[MS2] HfTaIn₄ intermetallic (P4/mmm), -1% (001) biaxial strain: density of states within about 0.2 eV of the Fermi energy = 0.434 states/eV per atom
[vdW-DF-cx] scandium hafnium indium carbide Sc₂HfInC (P4/mmm): density of states within about 0.2 eV of the Fermi energy = 0.406 states/eV per atom, Hill-averaged shear modulus G_H = 95.55 GPa, VRH Young's modulus = 226.9 GPa, C11 = 250.4 GPa, C12 = 45.09 GPa, C13 = 49.35 GPa
[r²SCAN+D3(BJ)] SnTa2S4Se2 (C2/m): density of states within about 0.2 eV of the Fermi energy = 0.168 states/eV per atom
[DFT-PBEsol] RhPt₂Zn intermetallic (Cmmm), -4.5% (001) biaxial strain, out-of-plane dimension fixed: density of states within about 0.2 eV of the Fermi energy = 0.706 states/eV per atom, ⟨v_F⟩ = 5.307 10⁵ m/s, energy relative to the unstrained structure = 122.4 meV/atom, mean in-plane stress σ_∥ (positive = tensile) = -34.26 GPa
[r²SCAN+SOC] Rb2HgF5 (P4/mmm): density of states within about 0.2 eV of the Fermi energy = 0.693 states/eV per atom
[r²SCAN-L] titanium copper boride Ti₃CuB₄ (Pmmm): density of states within about 0.2 eV of the Fermi energy = 0.367 states/eV per atom
[r²SCAN-L] TiZn₂Sn intermetallic (P4/mmm): density of states within about 0.2 eV of the Fermi energy = 0.327 states/eV per atom, ⟨v_F⟩ = 5.877 10⁵ m/s
[DFT-PBEsol] CuGePAs (R3m): density of states within about 0.2 eV of the Fermi energy = 0.327 states/eV per atom, ⟨v_F⟩ = 5.976 10⁵ m/s, Hill-averaged shear modulus G_H = 29.79 GPa, VRH Young's modulus = 79.75 GPa, C11 = 127.2 GPa, C12 = 71.34 GPa
[hybrid DFT (HSE06)] BaCa₂Mg intermetallic (Fm-3m): density of states within about 0.2 eV of the Fermi energy = 0.594 states/eV per atom, Hill-averaged shear modulus G_H = 9.45 GPa, VRH Young's modulus = 23.73 GPa, C11 = 23.03 GPa, C12 = 12.74 GPa, C44 = 14.19 GPa
[BEEF-vdW] tin iron germanide SnFe₃Ge₂ (P6/mmm), -0.5% uniaxial deformation along [11-20]: density of states within about 0.2 eV of the Fermi energy = 0.882 states/eV per atom, spin polarization near the Fermi level = -20.08 %, max. atomic spin moment m_s = 1.790 Bohr magnetons, energy relative to the unstrained structure = 0.240 meV/atom, uniaxial tensile stress (negative in compression) = -0.863 GPa
[PBEsol+SOC] IrRhIn₂ intermetallic (Fm-3m): density of states within about 0.2 eV of the Fermi energy = 0.579 states/eV per atom, ⟨v_F⟩ = 3.857 10⁵ m/s
[rev-vdW-DF2] Zr6InAl (Pm-3): density of states within about 0.2 eV of the Fermi energy = 1.193 states/eV per atom